Calculated properties

Zn$_{4}$O$_{3}$S (I$\bar{4}$2m), at 8 GPa by DFT (PBEsol) (remark: without LO-TO splitting) => maximum zone-center phonon frequency (no LO-TO splitting) 537 1/cm
AlGa$_{2}$Zr (I$\bar{4}$m2) by hybrid DFT (HSE06) (remark: without LO-TO splitting) => maximum zone-center phonon frequency (no LO-TO splitting) 279 1/cm
Cd$_{2}$Pt (Cmcm) by PET-OMAD-S (machine-learned potential) (remark: without LO-TO splitting) => maximum zone-center phonon frequency (no LO-TO splitting) 174 1/cm
TlRb$_{2}$NaF$_{6}$ (R$\bar{3}$) by DFT (r2SCAN) (remark: without LO-TO splitting) => maximum zone-center phonon frequency (no LO-TO splitting) 486 1/cm